Calculated properties

Crystal	Space group	System	Theory	Remark	Result	expt.
WNi3	I4/mmm	-	DFT (PBEsol)	-	electronic density of states near the Fermi level (within about 0.2 eV) 0.677 states/eV per atom; mean carrier speed at the Fermi energy 3.131 10⁵ m/s; Voigt–Reuss–Hill shear modulus 111.6 GPa; aggregate Young's modulus Y (VRH) 295.2 GPa; C11 365.9 GPa; C12 253.1 GPa	-
SnSc2Sb	R-3m, rhombohedral	constrained to the Sc2SnAs lattice	LAK	-	computed bandgap energy 0.0 eV	-
SnHgSe2	P63mc	-	r2SCAN+rVV10	-	V/N 30 Å^3/atom	-
ZrTi3	Cmmm, orthorhombic	constrained to the Sc3Zr lattice	r2SCAN+rVV10	doubtful	electronic density of states near the Fermi level (within about 0.2 eV) 1.426 states/eV per atom; mean carrier speed at the Fermi energy 2.401 10⁵ m/s; spin polarization P close to the Fermi level 21.21 %; highest spin moment of any atom 1.190 μ_B	-
lanthanum scandate	P63/mmc, hexagonal	-	r2SCAN meta-GGA	-	static k value 19	LaScO3 (Pnma): static permittivity = 30 (298 K)
Al5In2As5P2	R3m, rhombohedral	-	DFT (PBEsol)	doubtful	ε_∞ (isotropic average) 10.17; mean phonon thermal conductivity κ_ph at a temperature of 300 K 19.21 W/m-K; 300 K lattice thermal conductivity (LTC) transverse to the c axis 23.25 W/m-K; c-axis component of the lattice thermal conductivity tensor at 300 K 11.14 W/m-K; average lattice thermal conductivity of the isotopically pure crystal at 300 K 19.23 W/m-K; n_∞ (orientational average) 3.189	-
Ag2Cu3Ge	R-3m	-	r2SCAN meta-GGA	-	electronic density of states near the Fermi level (within about 0.2 eV) 0.298 states/eV per atom; Drude ħω_p (rms average over x, y and z) 6.426 eV; Drude ħω_p (ab-plane component) 5.874 eV; c-axis Drude plasma frequency 7.408 eV; ρ × λ (directional average) 10.66 10⁻¹⁶ Ω m²; ρλ perpendicular to the c-axis 12.88 10⁻¹⁶ Ω m²	-
GaInLi2Se4	I-4, tetragonal	at a pressure of 6 GPa	r2SCAN meta-GGA	-	volume strain ε_V -11.69 %	-
VNbHfN3	Cm, monoclinic	-	DFT (PBEsol)	-	lowest zone-center optical phonon frequency (negative if imaginary) 169.9 cm-1; EPC constant λ 0.313; electron mean free path λ (300 K) 4.339 nm	-
B2AsSb	R3m	+3% uniaxial strain along [1-100], other dimensions held	SOGGA	-	computed bandgap energy 0.4 eV	-
Fe4TiTa	F-43m, cubic	constrained to the HfTiFe4 lattice	DFT (PBEsol)	-	electronic density of states near the Fermi level (within about 0.2 eV) 1.233 states/eV per atom; spin polarization P close to the Fermi level -28.73 %; highest spin moment of any atom 1.663 μ_B	-
GaTlSrP2	C2/m, monoclinic	-	DFT-LDA	doubtful: it includes the strain energy of another functional's geometry	E_f -0.5 eV/atom	-